Computed values

CdMg2STe2 (space group C222, orthorhombic) / r²SCAN / CBM effective mass 0.16 m0